Computed values

| crystal | symmetry | case | theory | remark | result |
|---|---|---|---|---|---|
| Mn7RuN8 | Fmmm | close pair | HSEsol | not the ground state | total magnetization of the cell 54 μB; largest atomic spin magnetic moment 3.736 μB |
| trigonal TaMoAs2(10-10) surface | P-3m1 | d_slab = 5.7 Å | HISS+SOC | - | DOS within ~0.2 eV of E_F 0.563 states/eV per atom |
| monoclinic CoAsO4 | C2/m | 2D slab, 2-layer-thick film | r²SCAN+D3(BJ) | - | cleavage energy 0.4 J m⁻² |
| tetragonal ZrCuGeAs | P4/nmm | - | DFT-r2SCAN | - | heat of formation -0.7 eV atom⁻¹ |